Computed values

Crystal	Space group	Case	Functional	Remark	Result
bare NiSi (010) substrate (Pnma axes, b < a, c)	-	surface Ni atom (bonded to 4 Si, and to N of the adsorbate; level with the adsorbate-free surface's top heavy atom) beside adsorbed atomic N, coverage 0.89 per nm²	r²SCAN on r²SCAN+rVV10 geometries	the thin slab distorts; the surface is metastable, as it has a lower form	Bader charge of Ni (ground state) -0.27 e; Bader charge of Ni (with the core hole, counting its charge) 0.08 e
cobalt disilicide	Fm3̄m	Ni replacing Co	r2SCAN meta-GGA	-	Bader charge of Ni -1.14 e; magnetic moment of Ni 0.0 μB; relaxation volume 0.7 Å³; shortest Ni-Si distance 2.33 Å
Ni dissolved interstitially in low-k organosilicate glass (SiCOH) with two CH3 groups for every three Si	-	charge 0, mean over cells' lowest sites	r2SCAN meta-GGA	the glass is a bond-switching model	Bader charge of Ni 0.20 e; net spin moment 0 μB
free-standing defect-free graphene with one Ni adatom, at 6% biaxial tensile strain	-	where it lands	r²SCAN+rVV10	-	Bader charge of Ni 0.53 e; Hirshfeld moment of Ni 0.00 μB; net spin moment 0 μB; shortest Ni-C distance 2.08 Å
clean NiAl(110) surface	-	surface Ni atom (bonded to 6 Al and 3 Ni, and to N of the adsorbate; 0.1 Å below the adsorbate-free surface's top heavy atom; one of 2 alike) beside intact adsorbed NO, coverage 1.08 per nm²	r²SCAN on r²SCAN+rVV10 geometries	-	Bader charge of Ni (ground state) -1.07 e; Bader charge of Ni (with the core hole, counting its charge) -0.50 e
single interstitial Ni atom in a-Al₂O₃	-	charge +3, mean over cells' lowest sites	r2SCAN meta-GGA	a learned potential made the glass; charge or spin leaves the guest in some cells; an electronic state is unsure	Bader charge of Ni 1.38 e; net spin moment 1 μB
molybdenum mononitride	Pnma	Ni replacing N	r2SCAN meta-GGA	-	Bader charge of Ni -0.68 e; magnetic moment of Ni 0.0 μB; relaxation volume 7.7 Å³; shortest Ni-Mo distance 2.31 Å; shortest Ni-N distance 2.85 Å
single interstitial Ni atom in a-CaMgSi₂O₆	-	charge 0, mean over cells	r2SCAN meta-GGA	a learned potential made the glass	Bader charge of Ni (at the start of migration) 0.02 e; net spin moment (at the start of migration) 0 μB; distance from Ni to its nearest atom (at the start of migration) 1.83 Å; strain energy of the glass (at the start of migration) 1.80 eV
elemental rhodium	Fm3̄m	Ni replacing Rh at the coherent twin interface with (111) twin plane	r2SCAN meta-GGA	-	Bader charge of Ni (on the site nearest the fault plane) 0.24 e; distance from Ni to its nearest atom (on the site nearest the fault plane) 2.666 Å; Bader charge of Ni (far from the fault) 0.26 e; distance from Ni to its nearest atom (far from the fault) 2.669 Å; relaxation volume (far from the fault) -2.4 Å³
NiSi2	Fm-3m	fluorite-type structure	r2SCAN meta-GGA	-	Bader charge of Ni (on the site beside 8 Si) -1.02 e; Bader charge of Si (on the site beside 4 Ni and 6 Si) 0.51 e
tungsten silicide	I4/mmm	Ni replacing Si	r2SCAN meta-GGA	-	Bader charge of Ni -0.33 e; magnetic moment of Ni 0.36 μB; relaxation volume 0.0 Å³; shortest Ni-Si distance 2.44 Å; shortest Ni-W distance 2.66 Å
tantalum(III) nitride	P6̄m2	Ni interstitial migration	r2SCAN meta-GGA	-	Bader charge of Ni (at the transition state) -0.16 e; magnetic moment of Ni (at the transition state) 0.0 μB; relaxation volume (at the transition state) 17.4 Å³; shortest Ni-N distance (at the transition state) 1.62 Å; shortest Ni-Ta distance (at the transition state) 2.09 Å
tantalum disilicide	P6₂22	Ni replacing Ta	r2SCAN meta-GGA	-	Bader charge of Ni -0.20 e; magnetic moment of Ni 0.0 μB; relaxation volume -3.4 Å³; shortest Ni-Si distance 2.37 Å; shortest Ni-Ta distance 2.97 Å
Ta₄N₃	I4/mmm	Ni replacing N, an ordered alloy, the lowest of the inequivalent sites	r2SCAN meta-GGA	-	Bader charge of Ni -1.50 e; magnetic moment of Ni 0.0 μB; relaxation volume 9.6 Å³; shortest Ni-Ta distance 2.32 Å
copper	Fm3̄m	substitutional Ni	r2SCAN meta-GGA	-	Bader charge of Ni -0.07 e; magnetic moment of Ni 0.0 μB; relaxation volume -1.3 Å³; shortest Ni-Cu distance 2.52 Å
TiAlN₂	I4₁/amd	Ni interstitial defect, an ordered alloy	r2SCAN meta-GGA	-	Bader charge of Ni -0.29 e; magnetic moment of Ni 0.0 μB; relaxation volume 17.6 Å³; shortest Ni-N distance 1.82 Å; shortest Ni-Al distance 2.07 Å; shortest Ni-Ti distance 2.27 Å
Mo2N	I41/amd	interstitial Ni	r2SCAN meta-GGA	-	Bader charge of Ni -0.70 e; magnetic moment of Ni 0.0 μB; relaxation volume 12.8 Å³; shortest Ni-Mo distance 2.24 Å; shortest Ni-N distance 2.85 Å
one Ni atom on free-standing monolayer 1T-HfSe2 with one Se vacancy in the upper face	-	where it lands from below	r²SCAN+rVV10	-	Bader charge of Ni -0.33 e; Hirshfeld moment of Ni 0.00 μB; net spin moment 0 μB; shortest Ni-Se distance 2.31 Å; shortest Ni-Hf distance 2.60 Å
1T-TiS₂ monolayer, free-standing, with one top-side S point vacancy and one Ni atom	-	where it lands from above	r²SCAN+rVV10	-	Bader charge of Ni 0.16 e; shortest Ni-S distance 2.13 Å; shortest Ni-Ti distance 2.49 Å
one Ni atom on free-standing pristine monolayer 1H-MoTe2	-	where it lands	r²SCAN+rVV10	-	Bader charge of Ni -0.23 e; Hirshfeld moment of Ni 0.00 μB; net spin moment 0 μB; shortest Ni-Mo distance 2.37 Å; shortest Ni-Te distance 2.47 Å
Al	Fm-3m	Ni on Al's site at the intrinsic stacking fault on (111)	r²SCAN (VASP)	-	Bader charge of Ni (on the site nearest the fault plane) -1.2 e; shortest Ni-Al distance (on the site nearest the fault plane) 2.650 Å; displacement of Ni off its site (on the site nearest the fault plane) 0.12 Å; Bader charge of Ni (far from the fault) -1.0 e; shortest Ni-Al distance (far from the fault) 2.742 Å; displacement of Ni off its site (far from the fault) 0.00 Å
copper dialuminide	I4/mcm	vacancy-assisted Ni migration, on Al's site, paired with a vacancy of Al	r2SCAN meta-GGA	-	Bader charge of Ni (in the lowest state) -1.63 e; magnetic moment of Ni (in the lowest state) 0.0 μB; relaxation volume (in the lowest state) -3.3 Å³; shortest Ni-Al distance (in the lowest state) 2.39 Å; shortest Ni-Cu distance (in the lowest state) 2.48 Å
Ni single atom on a free-standing 1H-WS₂ monolayer with a single O-for-S substitution in the top S layer	-	where it lands from above	r²SCAN+rVV10	-	Bader charge of Ni 0.44 e; Hirshfeld moment of Ni 0.00 μB; net spin moment 0 μB; shortest Ni-S distance 2.08 Å; shortest Ni-W distance 2.44 Å
tungsten monocarbide	P6̄m2	vacancy-assisted Ni migration, on C's site, paired with a vacancy of C	r2SCAN meta-GGA	-	Bader charge of Ni (at the transition state) -0.67 e; magnetic moment of Ni (at the transition state) 0.0 μB; relaxation volume (at the transition state) 9.0 Å³; shortest Ni-W distance (at the transition state) 2.27 Å; shortest Ni-C distance (at the transition state) 2.86 Å
free-standing monolayer 1T-PtSe₂ with one Pt vacancy and one adsorbed Ni atom	-	where it lands from below	r²SCAN+rVV10	-	Bader charge of Ni 0.39 e; Hirshfeld moment of Ni 0.73 μB; net spin moment 0 μB; shortest Ni-Se distance 2.31 Å; shortest Ni-Pt distance 2.42 Å
gold	Fm3̄m	Ni_Au at the unstable stacking fault along the 1/6[112̄] slip path on (111)	r2SCAN meta-GGA	-	Bader charge of Ni (on the site nearest the fault plane) 0.39 e; distance from Ni to its nearest atom (on the site nearest the fault plane) 2.767 Å; Bader charge of Ni (far from the fault) 0.39 e; distance from Ni to its nearest atom (far from the fault) 2.845 Å; relaxation volume (far from the fault) -6.3 Å³
tantalum(IV) carbide	Fm3̄m	Ni replacing C	r2SCAN meta-GGA	-	Bader charge of Ni -1.28 e; magnetic moment of Ni 0.0 μB; relaxation volume 7.4 Å³; shortest Ni-Ta distance 2.37 Å
one Ni atom on free-standing monolayer 1T-HfS2 with two S vacancies, one in each face and as close as they can be	-	where it lands	r²SCAN+rVV10	-	Bader charge of Ni -0.63 e; shortest Ni-S distance 2.23 Å; shortest Ni-Hf distance 2.50 Å
isolated Ni atom on free-standing monolayer 1H-MoS₂ with one Nb-for-Mo substitution	-	where it lands	r²SCAN+rVV10	-	Bader charge of Ni 0.58 e; Hirshfeld moment of Ni 0.84 μB; net spin moment 1 μB; shortest Ni-S distance 2.17 Å; shortest Ni-Nb distance 2.64 Å
scandium trialuminide	Pm3̄m	Ni substituting for Al at the (111) antiphase boundary, with a shift of 1/2[1-10]	r²SCAN (VASP)	-	Bader charge of Ni (on the site nearest the fault plane) -1.2 e; shortest Ni-Al distance (on the site nearest the fault plane) 2.702 Å; displacement of Ni off its site (on the site nearest the fault plane) 0.08 Å; Bader charge of Ni (far from the fault) -1.1 e; shortest Ni-Al distance (far from the fault) 2.765 Å; displacement of Ni off its site (far from the fault) 0.01 Å
one Ni atom on free-standing monolayer GaS with one S vacancy in the upper face	-	where it lands from below	r²SCAN+rVV10	-	Bader charge of Ni 0.16 e; Hirshfeld moment of Ni 0.00 μB; net spin moment 0 μB; shortest Ni-S distance 2.20 Å; shortest Ni-Ga distance 2.33 Å
titanium(IV) carbide	Fm3̄m	Ni replacing Ti	r2SCAN meta-GGA	-	Bader charge of Ni 0.79 e; magnetic moment of Ni 0.0 μB; relaxation volume -3.0 Å³; shortest Ni-C distance 2.13 Å